Computed values

r2SCAN gives tetragonal UGeAs in I4/mmm a formation energy of -0.67 eV/atom. r2SCAN gives Ruddlesden-Popper K3Ni2F7 a formation energy of -2.70 eV/atom. r2SCAN gives orthorhombic BaNiF4 (barium nickel tetrafluoride) in Cmc21 a formation energy of -3.24 eV/atom. r2SCAN predicts that tetragonal RbGdRu4P4 in P4/mmm has a formation energy of -0.93 eV/atom. HSE06 gives monoclinic RbNa2AuS2 in C2/m a formation energy of -1.02 eV/atom. PBE gives YV4Fe8 in I4/mmm a formation energy of -0.13 eV/atom. r2SCAN gives monoclinic LaFe3Ge in Cm a formation energy of 0.04 eV/atom. r2SCAN predicts that CaNbN2 in R-3m has a formation energy of -1.38 eV/atom. r2SCAN+rVV10 predicts that VO2Br in Cm has a formation energy of -1.85 eV/atom. r2SCAN gives rhombohedral LuOF (lutetium oxide fluoride) in R-3m a formation energy of -4.12 eV/atom. r2SCAN+U gives monoclinic Mn2FeF6 in C2/m a formation energy of -2.79 eV/atom. r2SCAN+D4 gives CuF2 in I41/amd a formation energy of -1.76 eV/atom. Experimentally, CuF2 (P21/c) has a formation enthalpy of -1.862 eV/atom (single crystal, 298.15 K, fluorine combustion calorimetry). r2SCAN+D3 gives monoclinic MgHAsO4 in P21/c a formation energy of -1.79 eV/atom. r2SCAN gives Ba2Hg4CdIn in R-3m a formation energy of -0.45 eV/atom. PBE predicts that cubic Ti6SnSb in Pm-3 has a formation energy of -0.34 eV/atom. r2SCAN predicts that monoclinic ordered NaBr0.5Cl1.5 in C2/m has a formation energy of -1.41 eV/atom.